Computed values

HSE06@PBE run on Sr2MgWO6 (I4/m) finished: calculated band-gap energy = 4.85 eV; vs experiment: optical gap = 3.6 eV (onset of absorption, approximate)
PBE run on ordered Sc0.5In0.5N (P4/mmm) finished: calculated band-gap energy = 0.61 eV
HSE06@PBE run on BiSbTe2Se (R3m), nanosheet, number of layers: 3 finished: calculated band-gap energy = 0.39 eV
r2SCAN run on Hf5NbC6 (010) surface (C2/m), film 9.8 angstroms in thickness finished: calculated band-gap energy = 0.00 eV
PBE0@PBE run on ordered Sb2S1.5Te1.5 (C2/m) (remark: doubtful: the step to a band edge, which was taken from another method's bands, may not hold here) finished: calculated band-gap energy = 0.00 eV
PBEsol run on ordered V3Ge0.5Si0.5 (Pm-3) finished: calculated band-gap energy = 0.00 eV
PBE run on In2GaS3, nanosheet finished: calculated band-gap energy = 1.86 eV
PBE run on Ru2Pt (Immm), (010) surface, 7.6 Å film finished: calculated band-gap energy = 0.00 eV
optB86b-vdW run on BiSbNb2Cl16 (C2) finished: calculated band-gap energy = 1.52 eV
HSE06@PBE run on cristobalite-type GeO2 (P41212) finished: calculated band-gap energy = 5.30 eV; vs experiment: GeO2 (rutile, P42/mnm): band gap = 4.68 eV
PBE run on B4As2BiSb (P-42m) finished: calculated band-gap energy = 0.63 eV
HSE06 run on Na3In2CoO6 (010) surface (C2/m), film 9.4 angstroms in thickness finished: calculated band-gap energy = 2.81 eV